Computed values

Crystal  Space group  System  Functional  Remark  Result
amorphous gallium zinc oxide with an atomic Ga:Zn ratio of 5:1  -  O atom (bonded to 2 Ga and 1 Zn; 3.07 Å from the defect) at interstitial H (charge -1; as a hydroxyl; nearest metals Ga at 2.4 Å, Ga at 2.5 Å, Ga at 2.5 Å, Ga at 2.7 Å and Ga at 2.9 Å)  r²SCAN  not checked against measurements; a learned potential made the glass; metals trap two of the electrons; includes a lasting rearrangement of the glass; without the cell's charged background, about 0.2 eV higher per unit of positive charge; with the core hole its sign may differ  initial-state chemical shift of the O 1s binding energy from its mean in the defect-free film 0.14 eV; initial-state ΔBE(O 1s) vs. the same atom without the defect -0.31 eV
substitutional C on Si sites at the (131) twin boundary of C54-TiSi2  -  solute coverage of one atom per 0.73 nm², a < b < c setting  r²SCAN  not checked against measurements  free-surface segregation energy from its most stable form, off the lattice sites beside an empty Si site, in bulk TiSi2 (negative if bound) (solute at its most stable site on either fracture surface) -1.82 eV
MoP  P-6m2  C migration by the interstitial mechanism, in the slowest direction, along [001]  r2SCAN + harmonic transition-state theory  not checked against measurements; most of the impurity would be trapped at vacancies, so a measured diffusivity would be lower  log10 diffusivity (m²/s, T = 100 °C) -30.2; log10 diffusivity (m²/s, T = 400 °C) -19.3; log10 diffusivity (m²/s, T = 800 °C) -14.3; apparent activation energy of the diffusion coefficient at 400 °C 1.80 eV; log10 of the diffusion pre-exponential factor D_0 (m²/s) at 400 °C -5.9
NiCl2 adsorbed on the Ni (111) facet  -  -  rev-vdW-DF2  this method missed its lab check  E_ad (negative = bound) -3.18 eV; E_form (ref. Ni(s), HCl(g), H2(g)) -1.75 eV
amorphous In-Ga oxide (In:Ga = 2:1)  -  O atom (neighbours Ga at 2.00 Å (which has 6 O), In at 2.09 Å (6 O), In at 2.14 Å (6 O), In at 2.24 Å (6 O)), defect-free, quenched sample 3  r²SCAN  not checked against measurements; a learned potential made the glass  initial-state chemical shift of the O 1s binding energy from its mean in the defect-free film -0.48 eV
α-cristobalite SiO2(101) with a single-silanol density of 4.9 nm⁻²  -  band of the bend of OH bonded to Si (mixed with the Si-O stretch of OH bonded to Si; motion of the slab's own bonds; the highest in wavenumber of 3 such; one mode per cell) at the reacting site after the step Ta-O-H* + HfCl4 → Ta-O-HfCl3* + HCl (earlier: TaCl5 binds at O-H and loses Cl as HCl, then H2O replaces the grafted group's Cl with OH, releasing HCl (four times)), cell covering 1.6 square nanometres  PBEsol  not checked against measurements; the product may have lower forms  integrated IR absorption intensity per cell, polarised along the surface normal 120 km/mol
bare wurtzite ZnO(10-10)  -  recoil ejection of Zn from the surface, T = 0 K, cell area A = 1.34 nm², E_recoil = 14.72 eV, outward and ⊥ surface, Zn bound to 4 substrate O atoms, height −0.84 Å relative to the topmost atom, single trajectory  r2SCAN molecular dynamics  -  strongest attractive force pulling the zinc atom back towards the surface 4.70 eV/Å; outward normal displacement of Zn at peak force 2.77 Å; exit angle relative to the surface normal as the zinc breaks free 28 degrees; in-plane kinetic energy of Zn on leaving the surface 0.50 eV; slab kinetic energy at the moment of Zn escape 1.55 eV; largest slab-atom displacement at the moment the ejected Zn comes clear 2.31 Å
free-standing (001) slab of polar orthorhombic (Pca21) ZrO2 with 6 cation layers  -  polar axis ∥ c, 1×2 cell (53 Å²), F⁻ added on the (+) face and O→F substitution on the (−) face, 1 each per cell  one-shot HSE06 on r2SCAN+rVV10 orbitals and geometries  not checked against measurements; includes the effect of the field from its faces' net charge; rough, as the bare film leaves this phase  reaction energy per pair of surface charges added to the bare film, consuming HF and releasing H2O (negative = favorable) -0.348 eV
gas-phase formation of Hf(PH2)F3 and HF from HfF4 and PH3 by protonolysis  -  -  transition-state theory with Eckart tunneling on r2SCAN-D4//ωB97X-D3(BJ)  the same calculation in ωB97M-V missed its lab check on rates  common logarithm of the high-pressure limiting rate coefficient in cm³ molecule⁻¹ s⁻¹ at 100 °C -31.8; common logarithm of the high-pressure limiting rate coefficient in cm³ molecule⁻¹ s⁻¹ at 200 °C -27.2; common logarithm of the high-pressure limiting rate coefficient in cm³ molecule⁻¹ s⁻¹ at 300 °C -24.5; common logarithm of the high-pressure limiting rate coefficient in cm³ molecule⁻¹ s⁻¹ at 400 °C -22.7
aqueous cleavage of the Hf-O bond of Hf(OH)3-OAl(OH)2(H2O) (a cluster model of doped or mixed HfO2) by water  -  hydrolysis pathway, in pure water, 3 extra water molecules treated explicitly  LC-ωPBE-D3(BJ)/SMD//B3LYP-D4  this method missed its lab check; the metal has fewer neighbors than in many solids, so may react far more easily than its film; the metal may hold too few waters; ωB97M-V's barriers on metals are below measured ones; forms with a further bridge, which can be much lower, were left out  Gibbs energy of activation at 25 °C taken as the largest increase from the reactants or any preceding minimum 58.3 kJ/mol; log10 of the Eyring rate constant per bond (s⁻¹) in pure water at 25 °C 2.6
pristine Cu(111) slab  -  band of the antisymmetric N-C stretch of CH3 bonded to N (mixed with the rock of CH3 bonded to N; the lower in wavenumber of 2 such; one mode per cell) at the reacting site after the step SiMe3(NMe2) → SiMe3* + NMe2*, cell covering 0.9 square nanometres  r2SCAN+rVV10  such values missed their lab check in r2SCAN+rVV10; the product may have lower forms  harmonic frequency 1038 1/cm; harmonic freq. (deuterated, H → D) 812 1/cm
the reaction CHCHO* → C2H2* + O* on Ir(100)  -  -  r2SCAN+rVV10//rev-vdW-DF2  the same calculation in rev-vdW-DF2 missed its lab check  activation energy from the adsorbed reactant 0.98 eV